DFT results

formula, symmetry, system, method, remark, energy difference ΔE with respect to the unstrained lattice [meV atom⁻¹]
orthorhombic Sn₃MgPbSe₂Te₃, Amm2, biaxially strained by -0.5% in the (001) plane, PBEsol, doubtful, 0.767